DFT results

Crystal & Case & Method & Remark & Selenium-77 isotropic hfcc [MHz] & ⁷⁷Se anisotropic HFCC A$_{dip}$ (A∥ = A$_{iso}$ + 2A_dip) [MHz] \\
\hline
monoclinic zirconium dioxide & substitutional selenium impurity at the oxygen site (Se$_{O}$), charge +3, spin 1/2, on the O site with 3 Zr at a mean 2.09 Å, about C1 symmetry, nucleus: Se with 2 O at 1.90 to 2.04 Å and 4 Zr at 2.58 to 3.03 Å, part of the defect and with the most spin & r2SCAN on HSE06 geometries & this charge is never the stable one; the isotropic part lacks core polarization; in a test radical the isotropic part was over 25% off the all-electron value & 858 & 265 \\
monoclinic gallium(III) oxide & substitutional selenium impurity at the oxygen site (Se$_{O}$), charge +3, spin 1/2, on the O site with 3 Ga at a mean 1.91 Å, about C1 symmetry, nucleus: Se with 1 O at 1.78 Å and 3 Ga at 2.51 to 2.89 Å, part of the defect and with the most spin & PBEsol on HSE06 geometries & this charge is never the stable one; the isotropic part lacks core polarization; in a test radical the isotropic part was over 25% off the all-electron value & 18.8 & 308 \\